DFT results

| crystal | system | method | remark | result |
|---|---|---|---|---|
| amorphous In2O3 | O atom (bonded to 3 In; 3.79 Å from the defect) at an O vacancy holding one H (charge -1; as H on metal; the missing O was bonded to 3 In; nearest metals In at 2.1 Å, In at 2.4 Å, In at 2.5 Å, In at 3.2 Å and In at 3.6 Å) | HSE06 on r²SCAN geometries | such values missed their lab check; a learned potential made the glass; it may ionize in a larger cell; metals trap two of the electrons, and in HSE06 such forms are almost never as stable as charge +1; includes a lasting rearrangement of the glass | ¹⁷O C_Q 5.72 MHz |
| a-InGaZnO$_{4}$ at a low density of 4.75 g/cm³ | O atom (bonded to 1 In, 1 Ga and 1 Zn; 2.76 Å from the defect) at an O vacancy holding two H (charge 0; as two H on metals; the missing O was bonded to 2 In, 1 Ga and 1 Zn; nearest metals In at 2.0 Å, Ga at 2.3 Å, In at 2.5 Å, Zn at 2.5 Å and Zn at 3.4 Å) | LAK on r²SCAN geometries | such values missed their lab check; a learned potential made the glass | ¹⁷O C_Q 4.68 MHz |
| a-InGaZnO (In:Ga:Zn = 1:2:1) | O atom (bonded to 1 In and 2 Ga; 3.35 Å from the defect) at an O vacancy (charge +2; the missing O was bonded to 3 Ga; nearest metals Ga at 2.5 Å, Ga at 2.7 Å, Ga at 3.3 Å, Zn at 3.3 Å and Zn at 3.4 Å) | HSE06 on r²SCAN geometries | such values missed their lab check; a learned potential made the glass; includes a lasting rearrangement of the glass | ¹⁷O C_Q 4.80 MHz |
| gallium zinc oxide (amorphous, 1 Ga per 5 Zn) | O atom (bonded to 1 Ga and 3 Zn; 2.97 Å from the defect) at an O vacancy (charge 0; the missing O was bonded to 4 Zn; nearest metals Zn at 1.5 Å, Zn at 1.7 Å, Zn at 2.0 Å, Zn at 2.1 Å and Zn at 2.8 Å) | r2SCAN meta-GGA | such values missed their lab check; a learned potential made the glass; the sign means little, as η is near 1 | ¹⁷O C_Q 3.02 MHz; EFG asymmetry parameter η 0.99 |
| indium zinc oxide (amorphous, 2 In per 1 Zn) | O atom (bonded to 2 In and 2 Zn at 1.95 to 2.32 Å), quenched sample no. 1, free of defects | r²SCAN with semicore states | such values missed their lab check; a learned potential made the glass; the sign means little, as η is near 1 | ¹⁷O C_Q 1.72 MHz |
| amorphous In-Ga-Zn oxide (In:Ga:Zn = 10:1:1) | O atom (bonded to 3 In; 2.47 Å from the defect) at interstitial H (charge +1; as a hydroxyl; nearest metals In at 2.5 Å, In at 2.6 Å, In at 2.6 Å, In at 2.9 Å and In at 3.1 Å) | HSE06 on r²SCAN geometries | such values missed their lab check; a learned potential made the glass | ¹⁷O C_Q 5.42 MHz |
| amorphous In-Zn oxide (In:Zn = 1:3) | O atom (bonded to 2 In and 2 Zn; 2.93 Å from the defect) at an O vacancy holding one H (charge +1; as H on metal; the missing O was bonded to 3 In and 1 Zn; nearest metals Zn at 2.0 Å, In at 2.1 Å, In at 2.2 Å, In at 2.7 Å and Zn at 2.8 Å) | r2SCAN meta-GGA | such values missed their lab check; a learned potential made the glass; the sign means little, as η is near 1 | ¹⁷O C_Q 3.19 MHz; EFG asymmetry parameter η 0.92 |
| a-InGaZnO (In:Ga:Zn = 1:3:2) | O atom (bonded to 1 In, 1 Ga and 1 Zn; 3.79 Å from the defect) at interstitial H (charge -1; as a hydroxyl; nearest metals Ga at 2.4 Å, Zn at 2.6 Å, In at 3.0 Å, Ga at 3.1 Å and Zn at 3.3 Å) | r2SCAN meta-GGA | such values missed their lab check; a learned potential made the glass; metals trap two of the electrons, and in HSE06 such forms are almost never as stable as charge +1; includes a lasting rearrangement of the glass | ¹⁷O C_Q 5.85 MHz; EFG asymmetry parameter η 0.50 |
| a-InGaZnO (In:Ga:Zn = 2:3:1) | O atom (bonded to 3 In and 1 Ga at 1.88 to 2.37 Å), quenched sample no. 2, free of defects | r²SCAN with semicore states | such values missed their lab check; a learned potential made the glass | ¹⁷O C_Q -2.50 MHz |
| a-InGaZnO (In:Ga:Zn = 1:3:6) | O atom (bonded to 1 Ga and 2 Zn; 3.08 Å from the defect) at an O vacancy (charge 0; the missing O was bonded to 1 Ga and 3 Zn; nearest metals Zn at 1.4 Å, Zn at 1.6 Å, Zn at 2.0 Å, Ga at 2.5 Å and Zn at 2.9 Å) | LAK on r²SCAN geometries | such values missed their lab check; a learned potential made the glass | ¹⁷O C_Q 5.26 MHz |
| a-InGaZnO (In:Ga:Zn = 4:1:1) | O atom (bonded to 2 In and 1 Ga; 3.95 Å from the defect) at an O vacancy holding one H (charge -1; as H on metal; the missing O was bonded to 4 In; nearest metals In at 1.8 Å, In at 2.0 Å, In at 2.6 Å, In at 2.8 Å and In at 3.4 Å) | r2SCAN meta-GGA | such values missed their lab check; a learned potential made the glass; it may ionize in a larger cell; metals trap two of the electrons, and in HSE06 such forms are almost never as stable as charge +1 | ¹⁷O C_Q -2.06 MHz; EFG asymmetry parameter η 0.74 |
| amorphous In-Ga-Zn oxide (In:Ga:Zn = 1:1:2) | O atom (bonded to 3 In; 3.26 Å from the defect) at an O vacancy (charge 0; the missing O was bonded to 3 In and 1 Zn; nearest metals In at 1.8 Å, Zn at 1.8 Å, In at 2.2 Å, In at 2.9 Å and Zn at 3.7 Å) | LAK on r²SCAN geometries | such values missed their lab check; a learned potential made the glass | ¹⁷O C_Q 1.95 MHz |